Computed values

Calculations on triclinic Ge$_3$Li$_4$O$_{10}$Si (P1, triclinic) with DFT (r2SCAN) yield an electron effective mass of 0.58 m₀.

With r2SCAN+U, we obtain for trigonal CoF$_6$Pt (P$\bar{3}$1c, trigonal) an electron effective mass of 2.80 m₀.